Simulation summary

| Formula | Space group | System | Functional | Remark | Result |
|---|---|---|---|---|---|
| Si3N4/Al0.25Ga0.75N (polar faces) | - | N dangling bond (backed by two Si and one Ga) (charge 0; spin moment 1 μB; 1.3 Å into the amorphous Si3N4 from the interface at the metal face (0001) of Al0.25Ga0.75N; nearest its centre are N at 0.0 Å, Si at 1.7 Å and Si at 1.8 Å) in a stack | PBEsol on HSE06 geometries | atoms' shifts narrowly missed their lab check; one small model of the interface; the carrier is trapped on other atoms nearby | defect-induced initial-state Ga 2p core-level shift for one atom 3.1 Å from the defect center 0.13 eV; defect-induced initial-state Al 2p core-level shift for one atom 3.2 Å from the defect center -0.14 eV; defect-induced initial-state Si 2p core-level shift for one atom 3.5 Å from the defect center -0.33 eV; defect-induced initial-state N 1s core-level shift for one atom 3.6 Å from the defect center -0.17 eV |
| reaction Al(CH3)* → Al* + CH3* on Al-terminated γ-TiAl(110) precovered with 15.3 Al per nm² | - | A = 1.37 nm² | harmonic transition-state theory on r2SCAN+rVV10//rev-vdW-DF2 | the same calculation in rev-vdW-DF2 missed its lab check on clean surfaces' barriers; the slab's lower magnetic state isn't used | log₁₀ of the forward rate constant k_f (s⁻¹) at 200 °C 5.4; log₁₀ of the forward rate constant k_f (s⁻¹) at 300 °C 6.6; log₁₀ of the forward rate constant k_f (s⁻¹) at 400 °C 7.5; log10 of the reverse reaction rate per site in s⁻¹ at unit coverages and 300 °C 6.3 |
| hexafluorobutadiene adsorbed on amorphous HfO2 with 6.7 F per nm² | - | coverage 0.84 per nm², intact | r2SCAN+rVV10 | one small patch, and a learned potential made the glass; the surface is metastable, as it has a lower form | min. d(F–Hf), adsorbate F to surface Hf 2.40 Å; largest C-F bond length change upon adsorption 0.042 Å; maximum change in C–C bond length upon adsorption -0.011 Å |
| elementary step MoCl5* → MoCl4* + Cl* on NH-covered Mo(321) with 10.8 preadsorbed NH per nm² | - | A = 1.11 nm² | rev-vdW-DF2 | this method missed its lab check on clean surfaces' barriers; the saddle has no imaginary mode on a rigid slab; the layer rearranges into a higher form than its reference, and a lower one may exist; the clean surface's value is doubtful | transition-state energy relative to that on the clean surface, both referenced to the gas phase 3.45 eV |
| In-Ga-Zn oxide (amorphous, 3:1:1 metal atomic ratio) | - | In atom (bonded to 5 O; 3.51 Å from the defect) at an O vacancy holding one H (charge -1; as H on metal; the missing O was bonded to 2 In and 2 Zn; nearest metals Zn at 1.7 Å, In at 2.2 Å, Zn at 2.3 Å, In at 2.6 Å and Zn at 3.7 Å) | r2SCAN | such values missed their lab check, which had only other elements; a learned potential made the glass; it may ionize in a larger cell; metals trap two of the electrons, and in HSE06 such forms are almost never as stable as charge +1 | ¹¹⁵In NMR quadrupolar coupling parameter C_Q 217 MHz; EFG asymmetry parameter η 0.81 |
| cubic (zinc blende) Al0.67Sc0.33N with 2.08% cation substitution by Zn and 2.08% anion substitution by O | - | relaxed lattice parameters and positions (zero stress), one Al31Sc16ZnN47O SQS, no configurational averaging | HSE06 on r2SCAN+rVV10 geometries | not checked against measurements | VBM relative to wurtzite, aligned at the anions -0.16 eV; conduction band minimum relative to that of the wurtzite phase, anion-aligned -0.74 eV |
| polar orthorhombic Hf0.5Zr0.5O2 (space group 29) with cation-site Ca at 6.25% and compensating O vacancies on 3.12% of the O sublattice | - | ε_xx = ε_yy = -2% referred to the polar phase's (001) plane, this phase's own lowest-energy orientation, one SQS realization, Hf15Zr15Ca2O62 | r2SCAN | not checked against measurements | theoretical band gap (counting any defect levels) 4.07 eV |
| gas-phase silylation NiCp(NO) + SiH4 → Ni(SiH3)(NO) + CpH | - | - | transition-state theory with Eckart tunneling on r2SCAN-D4//ωB97X-D3(BJ) | not checked against measurements; spin-contaminated | log10 of the bimolecular rate constant in cm³/(molecule·s) at 100 °C (high-pressure limit) -35.7; log10 of the bimolecular rate constant in cm³/(molecule·s) at 200 °C (high-pressure limit) -29.4; log10 of the bimolecular rate constant in cm³/(molecule·s) at 300 °C (high-pressure limit) -25.3; log10 of the bimolecular rate constant in cm³/(molecule·s) at 400 °C (high-pressure limit) -22.6 |
| rock salt lead monoselenide | - | titanium interstitial | DD-RSH-CAM | a lower state may be missing; spin-orbit coupling matters here, and is left out; less sure for a partly filled d or f shell; this method missed its lab check | transition level ε(+3/+2) measured from the VBM 0.49 eV; transition level ε(+3/+2) measured down from the CBM 0.04 eV |
| cubic Y2O3 | Ia-3 | Bi on Y's site, charge -3, spin 1/2, on the Y site with 6 O at a mean 2.28 Å, about C1 symmetry, nucleus: Bi with 2 O at 2.36 to 2.41 Å, part of the defect and with the most spin | r2SCAN on HSE06 geometries | this charge is never the stable one | spin density integrated over the atom's Voronoi cell 0.483 electrons |
| amorphous Pd80Si20 with one Pd atom replaced by In | - | site-averaged | PBEsol on r2SCAN geometries | not checked against measurements; a learned potential made the glass; some hops end in hardly any well; only 2 sites gave a value; sites were chosen for an easy hop of the host's atom | barrier to jump into a neighbouring Pd vacancy 0.17 eV |
| aqueous conversion of [Ba(HO2)(H2O)8]⁺ (capped square antiprismatic, singlet, ligand bound by 1 OH, protonated at coordinated O) to [Ba(H2O2)(OH)(H2O)7]⁺ (capped square antiprismatic, singlet, ligand bound by 1 OH, protonated at O and coordinated O) | - | balanced by liquid water; ligand, in any protonation state: peroxide | PBE0-D3(BJ)/SMD//B3LYP-D4 with no outer waters | not checked against measurements | standard free energy change ΔG° at 25 °C -0.1 kJ/mol |
| amorphous In-Zn-O with In:Zn = 2:1 | - | O atom (bonded to 3 In; 2.71 Å from the defect) at interstitial H (charge -1; as H on metal; nearest metals In at 1.9 Å, In at 2.0 Å, Zn at 2.9 Å, In at 3.1 Å and In at 3.1 Å) | r2SCAN | not checked against measurements; a learned potential made the glass; usually not the lowest form at this charge; without the cell's charged background, about 0.2 eV higher per unit of positive charge; with the core hole its sign may differ | initial-state contribution to the O 1s binding energy shift from the average over O atoms in the defect-free film 0.00 eV; initial-state contribution to the O 1s binding energy shift, referenced to the same atom with no defect present -0.01 eV |
| a regular Si-O bond near the interface of SiO2 on GaN(1-100) | - | 1.3 Å into the amorphous SiO2 from interface 1, total charge 0, reaction: Si-O + HF → Si-F + H-O | r2SCAN + transition-state theory with a kT/h prefactor | one path at one site in one model; not checked against measurements | lg(k_f/s⁻¹), ZPE-corrected, at 125 °C -7.4; lg(k_f/s⁻¹), ZPE-corrected, at 400 °C 1.1; log10 of the ZPE-corrected reverse rate constant in s⁻¹ at 125 °C 4.2; log10 of the ZPE-corrected reverse rate constant in s⁻¹ at 400 °C 8.0 |
| amorphous Ga-Zn-O with Ga:Zn = 5:1 | - | O atom (bonded to 1 Ga and 3 Zn; 3.79 Å from the defect) at an O vacancy with one H 3.9 Å away (charge -1; as H on metal; the missing O was bonded to 2 Ga and 2 Zn; the metals nearest to the vacant site are Ga at 1.4 Å, Ga at 1.7 Å, Ga at 2.1 Å, Ga at 3.0 Å and Ga at 3.6 Å) | r2SCAN | such values missed their lab check; a learned potential made the glass; metals trap two of the electrons | oxygen-17 quadrupolar coupling C_Q -2.81 MHz; EFG asymmetry parameter η 0.41 |
| an extra W atom in hydrogenated amorphous silicon nitride (SiN:H) with 20% H | - | mean over cells' lowest sites | PBEsol on r2SCAN geometries | not checked against measurements; the glass is a bond-switching model; this method may prefer other sites | transition level ε(+2/+1) measured from the VBM 0.48 eV |
| reaction Cu(hfac)(cod)* → Cu(cyclo[CH2CH2CHCHCH2CHCHCH])(hfac)* + H* on Al-terminated θ-CuAl2(001) precovered with 13.7 H per nm² | - | 1.83 nm² cell, cod: 1,5-cyclooctadiene, hfac: hexafluoroacetylacetonate | optB88-vdW//rev-vdW-DF2 | the same calculation in rev-vdW-DF2 missed its lab check on clean surfaces' barriers; the surface itself rearranges; the layer rearranges into a higher form than its reference, and a lower one may exist; an adsorbed state may be short-lived; it may split as it lands; may include a further rebuilding of the surface | activation energy from the adsorbed reactant 1.90 eV |
| amorphous Ga-Zn-O with Ga:Zn = 1:5 | - | Zn atom (bonded to 3 O and 1 H; to 4 O without the defect; 1.79 Å from the defect) at an O vacancy holding one H (charge +1; as H on metal; the missing O was bonded to 5 Zn; nearest metals Zn at 1.9 Å, Zn at 2.3 Å, Zn at 2.3 Å, Zn at 2.4 Å and Zn at 2.7 Å) | r2SCAN | such values missed their lab check; a learned potential made the glass | ⁶⁷Zn quadrupolar coupling constant C_Q 25.7 MHz; EFG asymmetry parameter η 0.28 |
| dissociation of adsorbed Hf(NH3)F3 into adsorbed Hf(NH3)F2 and F on the Hf/N-terminated HfN(100) surface | - | - | RPBE//rev-vdW-DF2 | this method puts whole depositions too far uphill | reaction energy with each species adsorbed separately -0.15 eV |
| titanium at a coherent Σ3 (111)[1-10] twin boundary in face-centered cubic aluminum | - | boundary loaded with 1.21 solute atoms per nm² | r2SCAN | this method missed its lab check; the solute's site lies off the boundary plane | minimum segregation energy over all sites, relative to the most stable bulk Al site (negative if bound) 0.00 eV |
| aqueous species Ca(C2H4O7P2)(H2O)5²⁻ | - | pentagonal bipyramidal, singlet, ligand bound by 2 phosphoryl O, protonated at alcohol O; ligand, in any protonation state: 1-hydroxyethane-1,1-diphosphonate | ωB97M-V/SMD//B3LYP-D4 with 12 explicit outer waters | - | combined IAO charge of all outer-sphere H2O molecules -0.68 e |
| Pt(CH3)2(CO) + SiH2Cl2 → PtH(SiHCl2)(CH3)2(CO) (gas phase, oxidative addition) | - | - | r2SCAN-D4//ωB97X-D3(BJ) | the same calculation in ωB97M-V missed its lab check on transition metals' reaction enthalpies; the bond is only partly broken in the product | 298 K reaction enthalpy -91.7 kJ/mol |
| a-GeS2 | - | reaction Ge-S + H2S → Ge-SH + H-S of one molecule with one Ge-S bond, one representative site, d(Ge–S) = 2.21 Å, ∠Ge–S–Ge = 98°, attacked Ge bound to 4 S, leaving S to 2 Ge | r2SCAN+rVV10 | a learned potential made the glass | zero-point energy correction to the pre-reaction complex energy (relative to the free gas and the empty glass) 0.08 eV; ZPE correction to the TS energy (relative to the gas-phase molecule and the empty glass) -0.02 eV; zero-point contribution to the energy of reaction (referenced to the isolated molecule and pristine glass) 0.06 eV |
| amorphous Ga-Zn-O with Ga:Zn = 2:1 | - | O atom (bonded to 2 Ga and 1 Zn; 2.95 Å from the defect) at an O vacancy (charge 0; the missing O was bonded to 2 Ga and 1 Zn; nearest metals Ga at 1.5 Å, Ga at 1.7 Å, Zn at 2.6 Å, Zn at 3.2 Å and Ga at 3.6 Å) | HSE06 on r2SCAN geometries | such values missed their lab check; a learned potential made the glass | oxygen-17 quadrupolar coupling C_Q 5.91 MHz |